DFT results

Within r2SCAN+rVV10 and r2SCAN, orthorhombic Mg2CdSeS2 (Cmc2_1) is found to have an averaged LO-phonon energy ELO of 40 meV. orthorhombic LaAuOSe (Cmme) was studied in r²SCAN, where its averaged LO-phonon energy ELO equals 35 meV. Within r²SCAN, triclinic Ag3Cu3P2S8 (P1) is found to have an averaged LO-phonon energy ELO of 30 meV. SnN2Se2 (C2/m) was studied in r2SCAN+rVV10 and r2SCAN, where its averaged LO-phonon energy ELO equals 24 meV. CuC2N3 (Cmcm) was studied in r2SCAN+rVV10 and r2SCAN, where its averaged LO-phonon energy ELO equals 31 meV. Within r²SCAN, monoclinic Sr2IrNbO6 (C2/m) is found to have an averaged LO-phonon energy ELO of 61 meV. cubic In3GaP4 (P-43m) was studied in r²SCAN, where its averaged LO-phonon energy ELO equals 43 meV. hexagonal Mg2ZnBN3 (P6_3/mmc) was studied in r²SCAN, where its averaged LO-phonon energy ELO equals 72 meV. Ag2ZnIn2S5 (Cm) was studied in r²SCAN, where its averaged LO-phonon energy ELO equals 35 meV. Within r²SCAN, tetragonal AlZrSbO6 (P4_2nm) is found to have an averaged LO-phonon energy ELO of 80 meV. M'-LuTaO4 (P2/c) was studied in r²SCAN, where its averaged LO-phonon energy ELO equals 67 meV. trigonal LaCu3S3 (P-31m) was studied in r²SCAN, where its averaged LO-phonon energy ELO equals 31 meV. tetragonal LaZnPO (P4/nmm) was studied in r²SCAN, where its averaged LO-phonon energy ELO equals 42 meV. orthorhombic Ba2Cu2O5 (Pna2_1) was studied in r²SCAN, where its averaged LO-phonon energy ELO equals 34 meV. Within r²SCAN, trigonal BaZrWO6 (P-31c) is found to have an averaged LO-phonon energy ELO of 61 meV. Within r²SCAN, tetragonal LaCuOS (lanthanum copper oxysulfide) (P4/nmm) is found to have an averaged LO-phonon energy ELO of 41 meV. Within r²SCAN, monoclinic BaIn2O4 (P2_1/m) is found to have an averaged LO-phonon energy ELO of 55 meV. SiSeS (C2/m) was studied in r2SCAN+rVV10 and r2SCAN, where its averaged LO-phonon energy ELO equals 60 meV. Within r2SCAN+rVV10 and r2SCAN, rhombohedral Ca2TeSe (R-3m) is found to have an averaged LO-phonon energy ELO of 30 meV. Within r²SCAN, monoclinic Y4Al4O11 (Pm) is found to have an averaged LO-phonon energy ELO of 74 meV. monoclinic InPSe2S2 (C2) was studied in r2SCAN+rVV10 and r2SCAN, where its averaged LO-phonon energy ELO equals 24 meV. Within r²SCAN, Li3RhH4 (Cmcm) is found to have an averaged LO-phonon energy ELO of 49 meV. Within r2SCAN+rVV10 and r2SCAN, rhombohedral SnP2Se3S3 (R3) is found to have an averaged LO-phonon energy ELO of 25 meV. hexagonal MoSe2 (molybdenum diselenide) (P-6m2) was studied in r2SCAN+rVV10 and r2SCAN, where its averaged LO-phonon energy ELO equals 37 meV.